DFT results

HISS run on GaAlNP (Pmc21), (110) surface, 9.1 Å slab finished: computed energy gap = 2.73 eV